First-principles data

According to HSE06 ΔSCF on r2SCAN+rVV10 geometries, a surface O atom (bonded to H and Si, and to Hf of the adsorbate; level with the adsorbate-free surface's top heavy atom) beside the adsorbed product of the step O-HfBr3* + H2O → O-HfBr2(OH)* + HBr (earlier: HfBr4 binds at O-H and loses Br as HBr) on hydroxylated α-cristobalite SiO2(101) (single silanols, 4.9 OH/nm²) (adsorption density 0.61 nm⁻²) (remark: its lab check passed, but had no case like this; the product may have lower forms) has a core-level O 1s binding energy (from the vacuum level of the adsorbate-free surface, calibrated to one measured line) of 539.18 eV and a core-level O 1s binding-energy shift (relative to the substrate's own line) of 1.23 eV.
At the PBEsol ΔSCF on r2SCAN+rVV10 geometries level, an O atom (bonded to C, and to Hf of the surface; one of 2 alike) of intact adsorbed tricarbonyl(2,3-dimethylbutadiene)ruthenium on monoclinic HfO2(-111) hydroxylated to 2.3 bridged and 2.3 terminal OH groups/nm² (adsorption density 0.76 nm⁻²) (remark: its lab check passed, but had no case like this) shows a core-level O 1s binding energy (from the vacuum level of the adsorbate-free surface, calibrated to one measured line) of 539.13 eV and a core-level O 1s binding-energy shift (relative to the substrate's own line) of 3.78 eV.
At the r2SCAN ΔSCF on r2SCAN+rVV10 geometries level, a surface O atom (bonded to H and Al, and to W of the adsorbate; donating 2 H bonds to O; 0.3 Å above the adsorbate-free surface's top heavy atom) beside intact adsorbed WOF4 on hydroxylated α-Al2O3(0001) surface with 15.3 bridging OH groups per nm² (adsorption density 0.73 nm⁻²) (remark: its lab check passed, but had no case like this) shows a core-level O 1s binding energy (from the vacuum level of the adsorbate-free surface, calibrated to one measured line) of 536.06 eV, a core-level O 1s binding-energy shift (relative to the substrate's own line) of 1.82 eV, an initial-state part of the O 1s shift (relative to the substrate's own line) of 1.56 eV and a final-state (screening) part of the O 1s shift (relative to the substrate's own line) of 0.26 eV.